First-principles data

Crystal & System & Method & Remark & Result \\
\hline
bare monoclinic HfO2(001) & surface O atom (bonded to 2 Hf, and to C of the adsorbate; level with the adsorbate-free surface's top heavy atom) beside intact adsorbed C2H4, coverage 0.95 per nm² & PBEsol ΔSCF on r2SCAN+rVV10 geometries & its lab check passed, but had no case like this; the surface is metastable, as it has a lower form; a bond of the surface opens & core-level O 1s binding energy (from the vacuum level of the adsorbate-free surface, calibrated to one measured line) 537.17 eV; core-level O 1s binding-energy shift (relative to the substrate's own line) 0.99 eV \\
α-cristobalite SiO2(101) slab with single (Q3) silanols at a coverage of 4.9 nm⁻² & C atom (in a molecule with no bond to the surface; bonded to 3 C and Ir) of intact adsorbed (1,3-cyclohexadiene)(methylcyclopentadienyl)iridium, adsorbed at a surface density of 0.61 × 10¹⁴ per cm² & r2SCAN+rVV10 & - & shortest bond length C-C 1.43 Å; longest bond length C-C 1.49 Å; bond length C-Ir 2.21 Å; height above the adsorbate-free surface's top heavy atom 2.5 Å \\